Simulation summary

At the r2SCAN+rVV10 level, an inhibitor layer of 1,2,4-triazole (bound by triazole → C2H3N3*) on bare Ru(0001) (1.57 nm² cell, 0.6 molecules per nm²) shows a mean C–Ru bond distance between adsorbate and surface of 2.19 Å, a mean N–Ru bond distance between adsorbate and surface of 2.09 Å, a mean net Bader charge of the largest adsorbed fragment per molecule of -1.08 e and a shift in the slab cell's dipole moment on inhibitor coverage, relative to the uninhibited surface (positive end towards vacuum counted as positive) of 0.55 e Å.